DFT results

According to r²SCAN, Mg4As2O (I4/mmm) has an energy separation between the two highest valence bands of 0.06 eV.